First-principles data

- tetragonal Ba₂Au₄ZnSn₃ (P4̄m2): r²SCAN mean Bader basin volume (Ba) 26.9 Å³, mean Bader basin volume (Au) 27.9 Å³, mean Bader basin volume (Zn) 17.4 Å³, mean Bader basin volume (Sn) 23.8 Å³
- rhombohedral Sc₃CrS₆ (R3̄): r²SCAN mean Bader basin volume (Sc) 10.1 Å³, mean Bader basin volume (Cr) 9.8 Å³, mean Bader basin volume (S) 27.0 Å³
- WO3 (P-421m): r²SCAN mean Bader basin volume (W) 9.0 Å³, mean Bader basin volume (O) 14.9 Å³
- orthorhombic SrInGa (Imm2): r²SCAN mean Bader basin volume (Sr) 20.9 Å³, mean Bader basin volume (In) 32.1 Å³, mean Bader basin volume (Ga) 27.1 Å³